Calculated properties

## bare amorphous InGaZnO₄ substrate, surface In atom (bonded to 3 O, and to C of the adsorbate; 0.5 Å below the adsorbate-free surface's top heavy atom) beside reacted MgCp2 (split into C5H5Mg (on O and Zn) and C5H5 (on In)), surface coverage 0.86 nm⁻²
HSE06 ΔSCF on r2SCAN+rVV10 geometries results
remark: its lab check passed, but had no case like this; one small patch, and a learned potential made the glass; other products may be lower
core-level In 3d5/2 binding-energy shift (relative to the substrate's own line): -0.22 eV